intermetallic ScAu8 in I4/mmm by the RPA on formation and cohesion (on r²SCAN's orbitals) -> atomisation energy per atom within the random phase approximation (RPA) 3.59 eV atom⁻¹, energy of formation from the elements within the RPA -0.236 eV atom⁻¹
intermetallic TaGa3 in I4/mmm by r²SCAN -> bulk elastic modulus 144 GPa
BaLa2Y2O7 in Cmc21 by HSE -> magnetization M 0.00 μB/atom
silver bismuth telluride (AgBiTe2) in R-3m by the RPA on the bulk modulus (on r²SCAN's orbitals) -> B0 (RPA) 54 GPa
C40 TaSi2 in P6422, (11-22) surface by r²SCAN -> surface energy σ 2.29 J/m²
Fe5Ni2 in C2/m by r²SCAN -> theoretical density 8.18 g/cm³, energy relative to competing phases 40 meV per atom, E_coh 4.69 eV atom⁻¹, total DOS at the Fermi energy 0.81 per eV per atom
TlTmTe2 in R-3m by HSE06+D3 -> theoretical density 8.20 g/cm³, energy relative to competing phases -50 meV per atom; vs expt.: density = 7.58 g/cm³ (α-NaFeO2 type, X-ray density)
chalcopyrite ZnSiAs2 in I-42d by the RPA on formation and cohesion (on r²SCAN's orbitals) (remark: from grey As) -> energy of formation from the elements within the RPA -0.27 eV atom⁻¹; vs expt.: formation enthalpy = -92.9 kJ/mol